We ran RPBE//rev-vdW-DF2 on a layer of CH<sub>3</sub>O adsorbed on the scandium/silicon-terminated (010) facet of ScSi (indexed with c < a < b) (supercell area of 1.16 nm²) (remark: not checked against measurements) and found that its mean formation energy per adsorbate (0.9 per nm², against CH4(g), H2O(g) and H2(g)) is -0.10 eV and its mean formation energy per adsorbate (2.6 per nm², against CH4(g), H2O(g) and H2(g)) is -0.06 eV.
We ran LDA on La-substituted polar orthorhombic Hf<sub>0.5</sub>Zr<sub>0.5</sub>O<sub>2</sub> with La on 6.25% of cation sites and 1.56% of the O sites vacant to compensate it (in-plane cell vectors of the polar phase's (111) plane scaled by -2% biaxial strain, own orientation of lowest energy, one special quasi-random Hf<sub>15</sub>Zr<sub>15</sub>La<sub>2</sub>O<sub>63</sub> cell) (remark: not checked against measurements) and found that its energy relative to the polar Pca21 film is 0.0 meV per formula unit.
When adsorbed CHC on the Co/Si-terminated (110) surface of CoSi<sub>2</sub> (supercell area of 1.21 nm²) is calculated with rev-vdW-DF2, the work function (0.8 per nm²) is 4.89 eV, the mean Bader charge per adsorbate (0.8 per nm²) is -1.50 e, the work function (3.3 per nm²) is 4.35 eV, the mean Bader charge per adsorbate (3.3 per nm²) is -1.52 e, the work function (4.9 per nm²) is 4.16 eV and the mean Bader charge per adsorbate (4.9 per nm²) is -1.32 e.
We ran r2SCAN with semicore states on an O atom (bonded to 2 In and 2 Ga at 1.86 to 2.20 Å) in amorphous ternary oxide containing indium and gallium in a mole ratio of 1 to 2 (defect-free quenched configuration #1) (remark: such values missed their lab check; a learned potential made the glass) and found that its quadrupole coupling C_Q of ¹⁷O is -2.69 MHz.
When the gas-phase dissociative ionization e⁻ + GeCl3(OEt) → GeCl3 + OEt⁺ (rearranged) + 2 e⁻ is calculated with r2SCAN-D4//ωB97X-D3(BJ) (remark: not checked against measurements), the thermochemical threshold energy at 0 K is 9.79 eV.
When adsorbed W cluster of size n = 6 on W(110) (not reacted with the substrate) is calculated with r2SCAN+rVV10 (remark: this method missed its lab check), the energy of the heaped or upright form less the flat-lying form is 2.07 eV.
We ran HISS + one-dimensional multiphonon theory with HSE06 coupling on an As atom occupying a Ga lattice site in gallium(III) nitride (M<sub>tot</sub> = 0 μ_B at q = +2, M<sub>tot</sub> = 1 μ_B at q = +1) (remark: one charge is never the lowest (negative U); other routes probably dominate; such values missed their lab check badly, and real capture can be far faster) and found that its direct multiphonon capture cross-section at 300 K (hole capture at charge +1) is 1.6e-24 cm².
When the Si self-interstitial in 4H-silicon carbide (4H host, defect with charge 0 and Cs point-group symmetry) is calculated with RPBE at r2SCAN's lattice (remark: further local modes may be missing), the bond length Si-C (the shortest at the defect) is 1.778 Å.
We ran ωB97M-V//r2SCAN+rVV10 on the reaction TiCl3* + F* + SiCl4(g) → TiCl4* + SiFCl3(g) at a top Ti atom (originally bonded to 4 O and 2 F) on fluorinated anatase TiO<sub>2</sub>(101), with 10.3 F per nm² (1.16 nm² supercell) (remark: not checked against measurements; a state may be metastable) and found that its reaction energy of the ligand's uptake is -0.20 eV.
When the reaction Ru(EtCp)* + H2 → RuH(EtCp)* + H* (with that H on an atom that held the fragment) on methylated amorphous SiO2 (a model of SiOCH), with 2.8 Si-CH3 and 1.4 OH per nm², carrying the product of O-H* + Ru(EtCp)2 → O-Ru(EtCp)* + EtCpH (surface cell area 1.45 nm²) is calculated with r2SCAN+rVV10 (remark: one patch of a glass that a learned potential made; the precursor's own reaction is doubtful; the slab may have a lower form), the H-O distance at the transition state (a bond that the reaction forms) is 1.17 Å, the Ru-H distance at the transition state (a bond that the reaction forms) is 1.76 Å, the H-H distance at the transition state (a bond that the reaction breaks) is 1.14 Å, the lower bound on the transition state's imaginary frequency is 928 cm-1 and the zero-point correction to the transition-state energy (relative to the separated reactants) is 0.07 eV.
When Mn_5 on single-layer WS<sub>2</sub> (lowest-lying isomer found, unreacted with the support) is calculated with r2SCAN+rVV10 (remark: this method missed its lab check; rests on an intact structure that is metastable against reacting with the surface), the energy to split into adsorbed clusters of 3 and 2 atoms is 1.83 eV.
We ran ωB97X-D3(BJ) on the gas-phase insertion reaction of SiCl<sub>2</sub> with WF<sub>6</sub> giving W(SiCl<sub>2</sub>F)F<sub>5</sub> and found that its W-F distance (broken bond, in the product) is 3.46 Å, its W-F Mayer bond order (broken bond, in the product) is 0.00, its W-Si distance (new bond in the product) is 2.55 Å, its W-Si Mayer bond order (new bond in the product) is 0.87, its Si-F distance (new bond in the product) is 1.58 Å and its Si-F Mayer bond order (new bond in the product) is 1.20.